DFT results

Crystal & Space group & System & Theory & Remark & Result \\
\hline
In2Al5Sb7 & No. 160 & - & r2SCAN+D4 & - & orientationally averaged effective hole mass (harmonic average) 0.178 m₀ \\
WGeSi & No. 12 & - & DFT (r2SCAN) & - & mean W-site bond distance (CN = 10) 2.662 Å \\
ordered Cd0.6Zn0.4Te & No. 160 & +1.5% strain applied along the [11-20] axis & Stillinger-Weber (force field) & without LO-TO splitting & maximum zone-center phonon frequency (no LO-TO splitting) 265 cm^-1 \\
TiAlH6 & No. 148 & - & DFT (PBEsol) & - & V/N 7.4 Å³/atom \\
CaMg2P2O8 & P-3 & - & mBEEF & - & CBM effective mass 0.54 m₀ \\
Ge2SnS2Se & No. 8 & - & hybrid DFT (HSE06) & doubtful: it relaxed to a cell whose proportions differ from the given one's by over 8% & V/N 23.3 Å³/atom \\
HfGa2Al3 & No. 115 & - & DFT (r2SCAN) & - & V/N 17.7 Å³/atom \\
NbNi2Si2 & P4/mbm & - & PET-OMat-S (machine-learned potential) & - & stiffness matrix element C44 43.28 GPa; ν_VRH 0.324; longitudinal wave speed cL in a polycrystal 6.364 km s⁻¹; isotropic aggregate VS 3.245 km s⁻¹; θD^el 464.2 K \\